Computed values

Formula, Space group, System, Functional, Remark, ω_max(Γ) [cm⁻¹]
rhombohedral Y6MoO12, R-3, "+3% uniaxial strain along [11-20], other dimensions held", DFT (r2SCAN), without LO-TO splitting, 747
cubic TaCr2, Fd-3m, +2.25% biaxial strain in the (111) plane, GAM, without LO-TO splitting, 415